## V3Re (space group P4/mmm), on the lattice of Mo3Re
LDA results
near-Fermi-level density of states (DOS, window half-width ≈ 0.2 eV): 1.327 states/eV per atom
average vF: 3.257 10⁵ m/s

## TiIn (space group P4/mmm), +1.5% uniaxial strain along [100], other dimensions held
SevenNet-0 (machine-learned potential) results
E(ε) − E(0): 1.361 meV atom⁻¹
applied uniaxial stress (σ > 0 for tension): 1.488 GPa

## ordered Ge1.5Si1.5N4 (space group P-6), +0.5% biaxial strain in the (0001) plane
PBEsol results
calculated band gap Eg: 2.88 eV

## NiCoIn (space group P63/mmc)
PBE results
total magnetic moment per atom: 0.32 μB per atom

## HfGe2SiO8 (space group Pm), +1.6% biaxial strain in the (001) plane, other dimensions held
r²SCANh results
calculated smallest valence-to-conduction band gap at the same k-point: 3.217 eV

## TiNiGe2Si2 (space group C2), at 20 GPa
PBEsol results
calculated band gap Eg: 0.00 eV

## Ni3Cu5 (space group P2/m), -1.5% biaxial strain in the (010) plane
PBE results
atomic volume: 11.3 Å³ per atom

## ordered CdS0.5Te0.5 (space group P3m1), +1.5% biaxial strain in the (0001) plane
HSE06 results
calculated band gap Eg: 0.73 eV

## ordered Hf0.25Zr0.25Ti0.5Si (space group Pm), +1.2% biaxial strain in the (001) plane
PBE results
atomic volume: 16.6 Å³ per atom

## GeC (space group P63mc), on the lattice of SiC
PBEsol results
lowest zone-center optical phonon frequency (negative if imaginary): 117.7 cm-1
average ε∞: 7.327
n_avg (long-wavelength limit, mean over directions): 2.707
birefringence (ne − no): 0.040

## TiSi3C4 (space group P-4m2), +2.4% uniaxial strain along [001], other dimensions held
optB86b-vdW results
calculated band gap Eg: 0.99 eV

## Sr2Mn3F10 (space group C2/m)
PBE+U results
lattice parameter a: 18.53 Å
unit-cell edge length b: 6.240 Å
c: 7.969 Å
angle between the a and c axes of the conventional cell: 110.0 degrees